Calculated properties

r²SCAN predicts that a neutral missing Zn atom (v_Zn) in spinel ZnCr2O4 (28-atom supercell) (remark: not the ground state) has a total spin magnetic moment of the cell of 22 μB and a maximum local spin moment of 2.754 μB.
PBE gives a neutral missing P atom (v_P) (site 3 of 6) in In3GaAl2P6 (space group P3m1, trigonal) (36-atom supercell) (remark: doubtful: the moment doesn't fit the electron count, so bands are partly filled on this k-mesh) a total spin magnetic moment of the cell of 0.518 μB and a maximum local spin moment of 0.117 μB.
r²SCAN gives Al incorporated on the Si sublattice (Al_Si) in CrSiTe3 (space group R-3, rhombohedral) (on 1 of 6 sublattice sites) (remark: doubtful: the moment doesn't fit the electron count, so bands are partly filled on this k-mesh) a total spin magnetic moment of the cell of 17.88 μB and a maximum local spin moment of 3.304 μB.
mBJ gives a neutral N vacancy (site 8 of 8) in GeSi5N8 (space group Pm) (28-atom cell) (remark: doubtful: the moment doesn't fit the electron count, so bands are partly filled on this k-mesh) a total spin magnetic moment of the cell of 0.504 μB and a maximum local spin moment of 0.100 μB.